Relaxed structures from a DFT study of interstitial Cu at the Al core of the 30° Shockley partial in AlAs (F-43m)

They can include metastable forms and reference structures, such as a clean host or a free molecule. Learned potentials proposed many of the starting structures, and made any amorphous part.

The defect in the dipole's cell (Al288As288Cu, charge +2, net moment 1 μB), relaxed in r2SCAN:
577
Lattice="21.4726 -19.6914 0.9582 20.3661 19.6914 -0.876 0 0 16.0645" pbc="T T T"
As 12.513 9.413 -0.37
Al 14.848 10.226 -0.255
Al 28.765 10.246 -0.311
As 17.217 6.143 -0.2
As 24.182 6.138 -0.164
Al 19.54 6.954 -0.166
Al 26.487 6.964 -0.215
As 19.512 9.412 -0.185
As 26.462 9.414 -0.229
Al 21.832 10.227 -0.179
As 14.874 12.695 -0.237
Al 17.209 13.508 -0.163
Al 24.147 13.502 -0.178
As 21.942 2.858 -0.079
Al 17.286 3.688 -0.13
Al 24.244 3.685 -0.098
As 21.833 12.685 -0.15
As 17.27 15.972 -0.082
As 24.169 15.96 -0.106
Al 19.607 16.807 -0.055
Al 15.241 0.418 0.045
Al 22.068 0.404 0.046
As 12.996 -0.458 0.129
As 19.763 -0.414 0.057
Cu 31.804 -0.052 0.085
Al 19.902 -2.869 0.173
Al 26.898 -2.882 0.249
Al 13.017 -2.92 0.282
As 29.332 -6.971 0.396
As 31.684 -3.647 0.411
Al 10.744 -6.301 0.464
Al 31.663 -6.14 0.492
As 10.779 -3.892 0.47
As 8.401 -7.007 0.593
Al 6.102 -2.898 0.708
Al 34.035 -2.866 0.792
As 6.147 -0.426 0.847
As 41.254 -0.419 1.046
Al 3.908 0.445 0.951
As 34.091 -0.381 1.062
Al 38.956 0.42 1.097
As 4.235 2.887 1.202
Al 6.596 3.684 1.272
As 6.652 6.145 1.375
Al 34.544 3.78 1.459
As 34.584 6.218 1.502
As 32.229 3.05 1.646
Al 8.999 6.926 1.559
Al 11.346 10.247 1.619
As 11.441 2.819 1.667
As 13.707 6.138 1.714
Al 29.949 7.021 1.664
As 29.939 9.461 1.677
As 9.596 -0.611 1.756
Al 13.765 3.679 1.79
As 27.66 6.155 1.783
Al 16.038 6.954 1.794
Al 23.02 6.954 1.844
As 16.021 9.416 1.765
As 22.991 9.409 1.826
Al 18.349 10.23 1.819
Al 25.303 10.226 1.788
As 18.362 12.692 1.848
As 25.298 12.68 1.814
As 18.459 2.863 1.901
As 25.414 2.861 1.914
Al 20.774 3.68 1.918
Al 27.702 3.703 1.857
As 20.707 6.136 1.851
Al 20.687 13.511 1.867
As 20.736 15.972 1.946
Al 23.058 16.806 1.928
As 30.054 -0.457 1.966
Al 25.547 0.409 2.045
As 16.311 -0.412 2.108
As 23.253 -0.423 2.061
Al 11.788 0.405 2.057
Al 18.613 0.412 2.067
As 18.753 -16.813 2.19
Al 21.076 -15.982 2.158
As 21.14 -13.524 2.241
As 21.08 -3.691 2.189
Al 16.441 -2.868 2.214
Al 23.394 -2.878 2.199
Al 16.532 -12.676 2.298
Al 23.466 -12.708 2.253
As 16.532 -10.226 2.328
As 23.488 -10.248 2.284
Al 18.847 -9.415 2.284
Al 25.816 -9.439 2.331
As 18.823 -6.96 2.27
As 25.806 -6.977 2.306
Al 21.139 -6.148 2.256
As 14.142 -3.702 2.309
As 28.088 -3.704 2.295
Al 30.411 -2.884 2.348
Al 14.183 -6.159 2.35
Al 28.133 -6.169 2.381
Al 9.564 -3.012 2.396
Al 32.175 0.743 2.441
As 30.494 -10.286 2.476
Al 11.894 -9.44 2.462
As 11.881 -6.996 2.495
As 32.839 -6.962 2.529
Al 7.239 -6.201 2.613
Al 35.179 -6.165 2.716
As 7.254 -3.752 2.666
Al 7.498 0.416 2.734
As 35.23 -3.691 2.792
Al 37.585 -2.883 2.885
As 2.831 -0.421 2.964
Al 0.54 0.423 3.013
As 37.741 -0.417 3.058
Al 35.444 0.421 3.155
As 7.819 2.825 3.265
As 35.649 2.879 3.424
Al 33.435 7.017 3.536
Al 10.189 3.589 3.609
As 10.181 6.073 3.596
As 12.513 9.411 3.649
Al 31.131 3.86 3.698
As 31.104 6.28 3.671
Al 12.511 6.934 3.7
Al 28.778 10.252 3.703
As 14.946 2.858 3.838
As 28.889 2.877 3.848
As 17.212 6.135 3.817
Al 26.497 6.968 3.797
As 19.514 9.411 3.829
As 26.471 9.421 3.786
Al 14.846 10.232 3.761
Al 21.834 10.23 3.837
As 14.865 12.703 3.779
Al 24.162 13.514 3.837
As 21.95 2.86 3.936
Al 17.276 3.677 3.891
Al 24.252 3.684 3.917
As 24.192 6.139 3.851
Al 19.536 6.952 3.851
As 21.844 12.691 3.864
Al 17.2 13.513 3.854
As 17.251 15.978 3.936
As 24.215 15.978 3.907
Al 28.985 0.415 4.04
Al 19.586 16.807 3.961
As 19.803 -0.417 4.07
As 26.701 -0.424 4.076
Al 15.088 0.411 4.083
Al 22.099 0.407 4.062
As 22.218 -16.809 4.158
Al 17.603 -15.983 4.211
Al 24.552 -15.982 4.174
As 17.611 -3.691 4.219
As 24.574 -3.698 4.228
Al 19.916 -2.871 4.19
As 12.75 -0.426 4.193
As 17.665 -13.522 4.29
As 24.624 -13.523 4.264
Al 19.985 -12.7 4.256
Al 26.959 -12.713 4.331
As 20 -10.24 4.289
Al 15.379 -9.417 4.349
Al 22.322 -9.426 4.289
As 15.356 -6.967 4.342
As 22.306 -6.966 4.272
Al 24.629 -6.158 4.301
Al 17.665 -6.146 4.28
Al 12.959 -2.879 4.302
Al 26.891 -2.878 4.272
As 13.071 -10.239 4.439
As 26.993 -10.247 4.351
As 29.341 -6.958 4.411
As 31.702 -3.603 4.408
Al 29.328 -9.438 4.459
Al 10.689 -6.141 4.488
Al 31.669 -6.103 4.502
As 10.646 -3.653 4.5
As 8.395 -6.989 4.608
Al 6.173 -2.896 4.718
Al 34.079 -2.869 4.812
As 6.43 -0.43 4.812
Al 4.089 0.415 4.934
Al 32.275 0.671 5.015
As 41.185 -0.418 5.065
Al 38.89 0.422 5.116
As 34.416 -0.448 5.211
As 4.264 2.871 5.207
Al 6.614 3.675 5.269
As 6.662 6.139 5.379
Al 34.571 3.783 5.468
As 34.596 6.221 5.524
Al 9.003 6.929 5.568
Al 11.344 10.256 5.631
As 11.397 2.79 5.708
As 32.282 3.02 5.672
As 13.695 6.119 5.734
Al 29.947 7.03 5.7
As 29.938 9.468 5.702
Al 13.741 3.653 5.815
Al 27.709 3.7 5.845
As 27.66 6.154 5.799
Al 16.029 6.945 5.809
As 16.017 9.409 5.778
As 22.99 9.407 5.841
Al 18.346 10.227 5.832
Al 25.303 10.221 5.803
As 25.292 12.674 5.834
As 18.466 2.864 5.915
As 25.418 2.86 5.93
Al 20.779 3.68 5.932
As 20.709 6.136 5.865
Al 23.022 6.952 5.857
As 18.363 12.69 5.857
Al 20.688 13.512 5.877
As 20.741 15.974 5.949
Al 23.062 16.812 5.927
As 30.275 -0.372 6.029
As 16.332 -0.418 6.062
As 23.254 -0.422 6.093
Al 18.629 0.411 6.052
Al 25.549 0.407 6.075
As 18.738 -16.812 6.203
Al 21.064 -15.98 6.172
As 21.081 -3.689 6.213
Al 16.442 -2.872 6.214
Al 23.395 -2.877 6.219
As 21.137 -13.521 6.256
Al 16.54 -12.672 6.316
Al 23.462 -12.699 6.269
As 23.491 -10.238 6.3
Al 18.85 -9.412 6.304
Al 25.82 -9.429 6.348
As 18.824 -6.957 6.292
As 25.818 -6.964 6.321
Al 21.14 -6.146 6.276
As 14.144 -3.709 6.287
As 28.121 -3.677 6.303
Al 30.443 -2.819 6.345
Al 11.658 0.391 6.274
As 16.535 -10.222 6.35
Al 11.895 -9.442 6.446
As 11.884 -7 6.442
Al 14.188 -6.163 6.35
Al 28.147 -6.147 6.394
As 30.496 -10.283 6.489
As 32.836 -6.95 6.541
Al 7.234 -6.212 6.639
Al 9.536 -3.008 6.633
Al 35.179 -6.169 6.745
As 7.23 -3.767 6.719
As 35.23 -3.7 6.835
Al 37.584 -2.881 6.917
As 2.858 -0.412 6.905
Al 0.56 0.425 6.976
Al 7.365 0.441 6.955
As 37.776 -0.42 7.143
Al 35.502 0.461 7.233
As 9.539 -0.602 7.254
As 7.779 2.86 7.301
As 35.673 2.909 7.452
Al 33.432 7.026 7.549
Al 10.165 3.607 7.638
As 10.172 6.086 7.613
Al 31.119 3.78 7.683
As 31.12 6.222 7.682
Al 12.507 6.937 7.715
As 12.513 9.414 7.66
Al 28.765 10.247 7.721
As 14.967 2.86 7.85
As 17.216 6.144 7.831
Al 26.491 6.959 7.811
As 19.512 9.413 7.844
As 26.463 9.411 7.802
Al 14.85 10.223 7.777
As 14.877 12.69 7.794
As 28.863 2.894 7.865
Al 17.285 3.689 7.901
Al 24.253 3.681 7.931
As 24.186 6.135 7.868
Al 19.539 6.956 7.864
Al 21.831 10.228 7.851
As 21.832 12.687 7.88
Al 17.211 13.506 7.869
Al 24.146 13.504 7.852
As 17.276 15.969 7.948
As 24.167 15.962 7.924
Al 29.048 0.455 7.995
As 21.949 2.858 7.954
Al 19.612 16.806 7.977
As 19.774 -0.412 8.093
As 26.762 -0.415 8.085
Al 15.24 0.418 8.077
Al 22.084 0.404 8.085
As 22.225 -16.809 8.162
Al 17.623 -15.97 8.236
Al 24.56 -15.983 8.176
As 17.595 -3.684 8.237
As 24.59 -3.69 8.243
Al 19.906 -2.867 8.207
As 12.995 -0.458 8.161
As 17.676 -13.513 8.31
As 24.628 -13.524 8.27
Al 19.993 -12.694 8.275
Al 26.965 -12.721 8.34
As 20.008 -10.236 8.306
Al 22.329 -9.421 8.306
As 22.315 -6.962 8.288
Al 24.637 -6.151 8.315
Al 17.655 -6.141 8.298
Al 13.017 -2.92 8.314
Al 26.91 -2.872 8.277
As 26.995 -10.252 8.365
Al 15.369 -9.411 8.366
As 15.342 -6.958 8.361
As 29.34 -6.958 8.425
As 31.688 -3.603 8.424
As 13.052 -10.217 8.456
Al 29.328 -9.44 8.474
Al 10.744 -6.301 8.496
Al 31.667 -6.101 8.518
As 10.779 -3.891 8.502
As 8.401 -7.006 8.625
Al 6.1 -2.897 8.738
Al 34.049 -2.857 8.835
As 6.144 -0.425 8.876
Al 3.905 0.446 8.978
As 41.283 -0.422 9.079
Al 38.995 0.421 9.129
As 34.261 -0.394 9.193
As 4.233 2.888 9.232
Al 6.595 3.685 9.302
As 6.652 6.146 9.406
Al 34.585 3.784 9.492
As 34.594 6.221 9.536
Al 8.999 6.928 9.59
Al 11.345 10.251 9.646
As 11.44 2.819 9.699
As 32.266 3.051 9.703
As 13.707 6.137 9.745
Al 29.949 7.029 9.694
As 29.939 9.467 9.711
As 9.594 -0.611 9.786
Al 13.764 3.678 9.821
As 27.662 6.16 9.816
Al 16.038 6.953 9.826
As 16.021 9.414 9.798
Al 25.302 10.227 9.817
As 25.296 12.681 9.844
As 18.458 2.864 9.932
As 25.421 2.862 9.949
Al 20.773 3.682 9.946
Al 27.705 3.708 9.874
As 20.705 6.138 9.881
Al 23.019 6.955 9.872
As 22.99 9.411 9.856
Al 18.349 10.228 9.851
As 18.364 12.69 9.88
Al 20.688 13.51 9.899
As 20.739 15.971 9.979
Al 23.06 16.806 9.961
As 16.309 -0.412 10.139
As 23.283 -0.417 10.1
As 30.144 -0.421 10.086
Al 11.785 0.405 10.088
Al 18.611 0.413 10.095
Al 25.587 0.411 10.081
Al 32.287 0.681 10.136
As 18.766 -16.81 10.22
Al 21.084 -15.979 10.188
As 21.088 -3.686 10.222
Al 16.441 -2.867 10.246
Al 23.403 -2.873 10.231
As 21.146 -13.52 10.272
Al 16.542 -12.672 10.331
Al 23.471 -12.704 10.285
As 23.493 -10.242 10.316
Al 18.852 -9.411 10.316
As 18.828 -6.956 10.302
As 25.815 -6.968 10.338
Al 21.144 -6.143 10.288
As 14.142 -3.701 10.341
As 28.108 -3.689 10.324
As 16.536 -10.222 10.361
Al 25.821 -9.433 10.363
Al 14.183 -6.157 10.382
Al 28.142 -6.157 10.41
Al 9.563 -3.011 10.427
Al 30.435 -2.868 10.381
As 30.494 -10.283 10.506
Al 11.895 -9.437 10.494
As 11.881 -6.993 10.528
As 32.84 -6.956 10.552
Al 7.238 -6.199 10.644
As 7.252 -3.75 10.697
Al 35.185 -6.177 10.75
As 35.245 -3.708 10.824
Al 7.495 0.417 10.764
Al 37.602 -2.894 10.921
As 2.841 -0.422 10.998
Al 0.554 0.424 11.05
As 37.835 -0.435 11.114
Al 35.569 0.415 11.165
As 7.817 2.825 11.296
As 35.689 2.878 11.457
Al 10.188 3.588 11.64
As 10.18 6.072 11.627
Al 33.442 7.02 11.565
Al 31.121 3.871 11.714
As 31.108 6.286 11.699
Al 12.51 6.932 11.731
As 12.513 9.41 11.677
Al 28.775 10.257 11.733
As 17.211 6.135 11.849
Al 26.491 6.975 11.824
As 26.468 9.426 11.816
Al 14.847 10.225 11.795
As 14.869 12.695 11.814
As 14.944 2.858 11.869
As 28.879 2.912 11.894
Al 17.275 3.677 11.921
Al 24.244 3.69 11.941
As 24.187 6.143 11.88
Al 19.535 6.952 11.882
As 19.513 9.411 11.862
Al 21.834 10.23 11.868
As 21.845 12.691 11.897
Al 17.204 13.505 11.889
Al 24.162 13.513 11.869
As 24.216 15.977 11.94
As 21.945 2.861 11.964
As 17.259 15.968 11.975
Al 19.593 16.803 11.998
As 19.799 -0.416 12.096
As 26.742 -0.418 12.139
Al 15.086 0.411 12.114
Al 22.094 0.409 12.083
Al 29.008 0.472 12.07
As 22.222 -16.808 12.192
Al 17.631 -15.974 12.246
Al 24.555 -15.981 12.207
Al 19.917 -2.87 12.22
As 12.748 -0.425 12.225
As 17.676 -13.515 12.324
As 24.626 -13.522 12.296
Al 19.994 -12.694 12.289
As 20.005 -10.235 12.322
Al 22.327 -9.421 12.321
As 22.311 -6.961 12.304
Al 24.635 -6.153 12.332
Al 17.666 -6.145 12.312
As 17.611 -3.691 12.25
As 24.587 -3.69 12.262
Al 12.958 -2.878 12.334
Al 26.909 -2.878 12.302
Al 26.96 -12.712 12.364
As 26.994 -10.246 12.383
Al 15.381 -9.415 12.381
As 15.357 -6.966 12.374
As 29.341 -6.958 12.442
As 31.705 -3.618 12.443
As 13.073 -10.238 12.471
Al 29.329 -9.44 12.491
Al 10.688 -6.139 12.52
Al 31.673 -6.118 12.533
As 10.645 -3.651 12.532
As 8.393 -6.985 12.64
Al 6.173 -2.895 12.752
Al 34.079 -2.891 12.827
As 6.432 -0.43 12.846
Al 4.092 0.415 12.97
As 41.213 -0.423 13.11
Al 32.294 0.692 13.116
As 34.416 -0.445 13.163
Al 38.928 0.423 13.168
As 4.264 2.871 13.241
Al 6.614 3.674 13.302
As 6.661 6.138 13.411
Al 34.595 3.778 13.489
As 34.595 6.216 13.554
Al 9.003 6.926 13.6
As 11.397 2.789 13.74
As 32.28 3.037 13.682
Al 29.941 7.036 13.726
As 29.935 9.472 13.73
Al 11.346 10.247 13.663
Al 13.741 3.653 13.847
As 13.695 6.119 13.766
As 27.651 6.17 13.829
Al 16.029 6.943 13.842
As 16.018 9.407 13.813
Al 25.301 10.222 13.835
As 18.463 2.864 13.946
Al 27.679 3.722 13.882
As 20.707 6.136 13.897
Al 23.02 6.953 13.888
As 22.989 9.408 13.873
Al 18.347 10.224 13.867
As 18.365 12.686 13.894
As 25.292 12.675 13.867
Al 20.689 13.509 13.912
As 25.399 2.866 13.958
Al 20.776 3.681 13.962
As 20.743 15.971 13.986
Al 23.064 16.81 13.963
As 16.329 -0.418 14.092
As 23.233 -0.424 14.114
Al 18.625 0.411 14.079
Al 25.517 0.414 14.096
As 18.75 -16.81 14.244
Al 21.073 -15.978 14.21
As 21.079 -3.691 14.243
Al 16.441 -2.873 14.245
Al 23.392 -2.878 14.249
As 30.332 -0.405 14.154
As 21.14 -13.52 14.29
Al 16.542 -12.673 14.348
Al 23.465 -12.698 14.302
As 23.491 -10.238 14.332
Al 18.85 -9.413 14.336
As 18.823 -6.958 14.324
Al 21.139 -6.147 14.307
As 14.143 -3.709 14.319
As 28.122 -3.68 14.342
Al 11.659 0.391 14.307
As 16.534 -10.223 14.382
Al 25.821 -9.43 14.381
As 25.818 -6.964 14.355
Al 14.187 -6.163 14.382
Al 28.148 -6.155 14.428
Al 30.462 -2.889 14.405
As 30.495 -10.286 14.521
Al 11.894 -9.441 14.477
As 11.883 -6.999 14.473
As 32.837 -6.962 14.573
Al 7.234 -6.212 14.673
Al 9.537 -3.007 14.665
Al 35.179 -6.172 14.774
As 7.231 -3.767 14.752
As 35.225 -3.699 14.859
Al 37.583 -2.886 14.947
As 2.863 -0.414 14.945
Al 0.567 0.423 15.022
Al 7.367 0.441 14.989
As 37.748 -0.421 15.16
Al 35.469 0.461 15.241
As 9.54 -0.602 15.289
As 7.78 2.86 15.334
As 35.66 2.904 15.489
As 10.173 6.085 15.646
Al 33.427 7.022 15.58
Al 10.166 3.606 15.671
Al 31.093 3.781 15.716
As 31.11 6.221 15.702
Al 12.508 6.936 15.748
As 14.968 2.86 15.882
As 28.834 2.901 15.885
Al 28.943 0.468 16.041
As 26.69 -0.429 16.098
As 22.227 -16.811 16.201
Al 24.561 -15.985 16.211
Al 17.616 -15.974 16.269
As 17.671 -13.517 16.343
As 24.627 -13.526 16.304
Al 19.99 -12.697 16.307
As 20.005 -10.239 16.338
Al 22.325 -9.425 16.339
As 22.31 -6.966 16.32
Al 24.632 -6.158 16.348
Al 17.653 -6.143 16.33
As 17.592 -3.686 16.268
As 24.579 -3.697 16.274
Al 26.964 -12.726 16.373
As 26.991 -10.258 16.398
Al 15.366 -9.414 16.398
As 15.339 -6.96 16.393
As 13.048 -10.22 16.486
Al 29.325 -9.45 16.507
